Calculated properties

Task: estimate the vdW-DF2 result for a neutral sulfur monovacancy (VS) (1-fold site) in AlPS₄ [C2/m] (48-site supercell, all Δμ = 0 relative to the elemental phases) (remark: doubtful: it includes the strain energy of another functional's geometry).
Answer: ΔEf 1.43 eV

Q: What does DFT-PBEsol give for neutral antisite magnesium on the indium sublattice (MgIn) in Mg₃La₃AuIn₂ [P31m] (27-site supercell, all Δμ = 0 relative to the elemental phases)?
A: The ΔEf is 1.34 eV.